Calculated properties

MgZrIrIn [F-43m] was studied in r²SCAN+rVV10, where its theoretical lowest direct band-gap energy E_dir equals 1.545 eV.